DFT results

compound & symmetry & theory & remark & average Fermi velocity [10⁵ m/s] \\
\hline
Sc2InTe & R3m & HSE06 & doubtful & 3.523 \\
HfAuMg2 & F-43m & PBEsol & doubtful & 4.960 \\